Computed values

r²SCAN+rVV10 shifted to the HSE06 gap predicts that Br1 Cl2 Rh1 (C2/m, no. 12) has an index of refraction for c-polarized light (589 nm) of 2.35, a n(589 nm) for E ⊥ bc of 2.56 and an index of refraction along b at a wavelength of 589 nm of 2.64.